Simulation summary

r2SCAN+SOC predicts that a (110)-oriented surface of Ti₂Ru [Cmcm] (8.9 Å thick film) (remark: doubtful: it includes the strain energy of another functional's geometry) has a γ_surf of 2.62 J m⁻². HSE06 hybrid DFT gives the (11-20) surface of Y2CN2O2 [P-3m1] (5.5 Å film) a γ_surf of 1.06 J m⁻². HSE06 hybrid DFT gives a (100)-oriented surface of BeHg₃S₄ [I4̄2m] (8.4 Å thick film) a γ_surf of 0.54 J m⁻². optPBE-vdW gives a (110)-oriented surface of CrMn₂Co [P4/mmm] (4.0 Å thick film) (remark: doubtful: it includes the strain energy of another functional's geometry) a γ_surf of 2.46 J m⁻². DFT (PBEsol) predicts that a (112̄0)-oriented surface of Pb₃CdTe₄ [R3̄m] (6.7 Å thick film) has a γ_surf of 0.43 J m⁻². DFT (PBEsol) gives the (11-20) surface of Ti4AuC2As [P-6m2] (6.2 Å film) a γ_surf of 2.24 J m⁻². MACE-MPA-0 (machine-learned potential) gives a (100)-oriented surface of La₃Ir [Pnma] (3.7 Å thick film) a γ_surf of 0.82 J m⁻². SevenNet-0 (machine-learned potential) gives a (112̄0)-oriented surface of Ti₄InGeC₂ [P6̄m2] (4.6 Å thick film) a γ_surf of 1.86 J m⁻². DFT (PBEsol) predicts that a (001)-oriented surface of YNi₄Sn₆ [I4̄2m] (13.9 Å thick film) has a γ_surf of 0.69 J m⁻². r2SCAN+SOC gives the (100) surface of TaNb2Ru5 [Pbam] (13.5 Å film) (remark: doubtful: it includes the strain energy of another functional's geometry) a γ_surf of 2.99 J m⁻². WC gives a (110)-oriented surface of ordered Ba₀.₅Sr₀.₂₅Ca₀.₂₅ [P4mm] (16.9 Å thick film) a γ_surf of 0.59 J m⁻². vdW-DF gives the (010) surface of Ca6Zn5Ga [Cmmm] (22.9 Å film) (remark: doubtful: it includes the strain energy of another functional's geometry) a γ_surf of 0.87 J m⁻². SevenNet-l3i5 (machine-learned potential) gives a (100)-oriented surface of RuPS [P2₁/c] (5.3 Å thick film) a γ_surf of 0.91 J m⁻². DFT (PBEsol) predicts that the (001) surface of CrGe2 [Pnma] (12.3 Å film) has a γ_surf of 2.12 J m⁻². HSEsol predicts that the (100) surface of HfNbAg [P4/nmm] (8.5 Å film) (remark: doubtful: it includes the strain energy of another functional's geometry) has a γ_surf of 2.13 J m⁻². r2SCAN meta-GGA gives a (100)-oriented surface of ThCl₄ [I4₁/a] (6.4 Å thick film) (remark: doubtful: the cells may differ in a second way, such as a distortion that only some of them made, so their differences needn't come from the stated change) a γ_surf of 0.12 J m⁻². SevenNet-l3i5 (machine-learned potential) gives a (110)-oriented surface of Fe₂CoPd₃ [P4/mmm] (11.2 Å thick film) a γ_surf of 1.89 J m⁻². DFT-LDA predicts that a (110)-oriented surface of Zr₄TiZn [P4/mmm] (6.5 Å thick film) (remark: doubtful: it includes the strain energy of another functional's geometry) has a γ_surf of 1.89 J m⁻². DFT (PBEsol) gives a (010)-oriented surface of AuNi₃Sn₃ [Cm] (10.0 Å thick film) a γ_surf of 1.32 J m⁻². vdW-DF-C09 predicts that a (110)-oriented surface of ZrNbRu₂ [Fm3̄m] (4.5 Å thick film) (remark: doubtful: it includes the strain energy of another functional's geometry) has a γ_surf of 2.34 J m⁻². PET-OMat-S (machine-learned potential) gives a (100)-oriented surface of ZrRhPdAl [I4̄m2] (8.3 Å thick film) a γ_surf of 1.52 J m⁻². DFT (PBEsol) predicts that a (010)-oriented surface of Ga₂SSe₂ [Cm] (5.6 Å thick film) has a γ_surf of 0.47 J m⁻². DFT-LDA gives a (001)-oriented surface of RuAl₃ [P4₂/mnm] (9.8 Å thick film) (remark: doubtful: it includes the strain energy of another functional's geometry) a γ_surf of 2.33 J m⁻². DFT (PBEsol) predicts that a (101)-oriented surface of Hf₅MnSb₂ [I4/mcm] (4.9 Å thick film) has a γ_surf of 1.59 J m⁻². vdW-DF2 predicts that the (100) surface of CsCu5Se3 [Pmma] (9.9 Å film) (remark: doubtful: it includes the strain energy of another functional's geometry) has a γ_surf of 0.38 J m⁻². MACE-MPA-0 (machine-learned potential) gives a (110)-oriented surface of L21 Zr₂TiAl (9.5 Å thick film) a γ_surf of 1.48 J m⁻². r2SCAN meta-GGA predicts that a (101)-oriented surface of V₃Cr₂Ru [P4/mmm] (8.3 Å thick film) has a γ_surf of 3.41 J m⁻². SG4 predicts that the (10-10) surface of In3Ga4Ge2 [P-62m] (6.3 Å film) (remark: doubtful: it includes the strain energy of another functional's geometry) has a γ_surf of 0.61 J m⁻². r2SCAN+SOC predicts that a (001)-oriented surface of Zr₂AuC [Cmcm] (9.3 Å thick film) (remark: doubtful: it includes the strain energy of another functional's geometry) has a γ_surf of 1.71 J m⁻². HSE12s gives a (110)-oriented surface of MoNiCu₂ [P4mm] (5.5 Å thick film) (remark: doubtful: it includes the strain energy of another functional's geometry) a γ_surf of 2.14 J m⁻². HSEsol predicts that the (100) surface of W2Co3Pt4 [C2/m] (12.1 Å film) (remark: doubtful: it includes the strain energy of another functional's geometry) has a γ_surf of 3.09 J m⁻². HISS gives a (101̄0)-oriented surface of hexagonal ZrO (16.7 Å thick film) (remark: doubtful: it includes the strain energy of another functional's geometry) a γ_surf of 2.71 J m⁻².